r2SCAN+D3(BJ) run on α-BeCl2 (space group Ibam), +3.6% biaxial strain in the (001) plane finished: directionally averaged hole effective mass (harmonic mean) = 3.302 m_0, strain energy = 3.045 meV atom⁻¹, average in-plane stress (tensile positive) = 0.533 GPa
BLYP run on CaTeO3 (space group P21/m) finished: directionally averaged hole effective mass (harmonic mean) = 6.440 m_0